formula	functional	remark	standard electrode potential vs SHE [V]
the aqueous half-reaction [MoOF(OH)3(H2O)]⁻ + e⁻ ⇌ [MoF(OH)5]²⁻	ωB97M-V/SMD//B3LYP-D4 with 12 explicit outer waters	the method's mean absolute error on like measurements is 0.19 V	-0.85